## CrNi$_{12}$Sn$_3$ (P4/mmm)
r2SCAN meta-GGA results
remark: doubtful: it includes the strain energy of another functional's geometry
energy of formation: -0.09 eV/atom

## Mo$_3$C (Pnma)
GGA-PBEsol results
volume: 12.6 Å³/atom